| Formula | Case | Functional | Remark | Stable charge with the Fermi level at the VBM of amorphous InGa3Zn2O8 [e] |
|---|---|---|---|---|
| S-decorated O vacancy near the interface of amorphous Al2O3 on amorphous InGa3Zn2O8 | 0.7 Å into the amorphous Al2O3 from interface 1 | DFT-HSE06 | one site in one model; shallow levels aren't counted; the passivant doesn't stay bonded at the defect; the defect moves or rebonds away from this site; includes a wider rearrangement of the stack; a more oxidized form may be more stable; its depth differs with its charge | 6 |